{"compound": "V3MoSi2", "space_group": "Fmm2", "method": "GGA-PBEsol", "heat of formation [eV atom⁻¹]": -0.45}